Sc4GeTe4 (space group C2/m, monoclinic), point defect Sb_Te (4-fold site), 1 in 24
functional: DFT (LDA)
near-Fermi-level density of states (DOS, window half-width ≈ 0.4 eV): 0.223 states/eV per atom

Ta2Nb9 (space group C2/m)
functional: r2SCAN-L
near-Fermi-level density of states (DOS, window half-width ≈ 0.4 eV): 1.435 states/eV per atom

parkerite-type Ni3Bi2Se2, point defect V_Bi^0 (site 1 of 2), 28-atom cell
functional: hybrid DFT (HSE06)
near-Fermi-level density of states (DOS, window half-width ≈ 0.4 eV): 0.217 states/eV per atom

Sc5SiS4 (space group I4/m, tetragonal), point defect Ga_Si, 1 in 4
functional: r2SCAN+rVV10
near-Fermi-level density of states (DOS, window half-width ≈ 0.4 eV): 0.394 states/eV per atom

Zr7C3N4 (space group Cm, monoclinic)
functional: r2SCAN+SOC
near-Fermi-level density of states (DOS, window half-width ≈ 0.4 eV): 0.228 states/eV per atom

MnCo2Ge (space group Fm-3m)
functional: DFT (r2SCAN)
near-Fermi-level density of states (DOS, window half-width ≈ 0.4 eV): 0.385 states/eV per atom
degree of spin polarisation around EF: 56.75 %
largest local magnetic moment (spin contribution): 3.242 μ_B
observed: ordered moment 3.61 μB (for Mn, spin moment, neutron scattering)

PtAu5Zn2 (space group R3m), middle pair
functional: hybrid DFT (HSE06)
remark: doubtful
near-Fermi-level density of states (DOS, window half-width ≈ 0.4 eV): 0.288 states/eV per atom

Hf3NbN4 (space group R-3m, rhombohedral), point defect Ta_Nb, 1 in 4
functional: r2SCAN+SOC
near-Fermi-level density of states (DOS, window half-width ≈ 0.4 eV): 0.312 states/eV per atom

Ba2Au5As3 (space group P-4m2, tetragonal)
functional: r2SCAN+SOC
near-Fermi-level density of states (DOS, window half-width ≈ 0.4 eV): 0.304 states/eV per atom

NiAs-type titanium monosulphide, point defect Gd_Ti, 1 in 18
functional: DFT (r2SCAN)
near-Fermi-level density of states (DOS, window half-width ≈ 0.4 eV): 0.592 states/eV per atom
degree of spin polarisation around EF: 2.75 %
total spin moment per cell: 6.375 μ_B
largest local magnetic moment (spin contribution): 6.826 μ_B

IrAu2Zn5 (space group C2/m, monoclinic), point defect Ir_Zn^0 (next to 4 Ir and 8 Zn), 32-atom cell
functional: DFT (PBEsol)
near-Fermi-level density of states (DOS, window half-width ≈ 0.4 eV): 0.280 states/eV per atom

ZrRhSn (space group P-62c, hexagonal)
functional: r2SCAN-L
near-Fermi-level density of states (DOS, window half-width ≈ 0.4 eV): 0.400 states/eV per atom